DFT results

PBEsol predicts that CrMo5Zr2N8 in P2/m ((001) biaxial strain, ε = +1.2%) has an a-axis length of 5.014 Å, a lattice parameter b of 2.915 Å, a lattice constant c of 11.23 Å, a volumetric mass density of 8.357 g cm⁻³, an average nearest-neighbor distance of 2.141 Å and a shortest Zr–X distance (X in the first shell) of 2.236 Å.
r2SCAN+D3(BJ) gives Bi2GaIn in R3m (keeping the InGaSb2 lattice) a DOS within ~0.2 eV of E_F of 0.073 states/eV per atom.
PET-OMat-S (machine-learned potential) predicts that TaSi5C5Sn in P3 has a cell volume per atom of 12.4 Å3/atom.
HSE06@PBE predicts that K2SeBr6 in Fm-3m has a calculated direct band gap of 2.986 eV.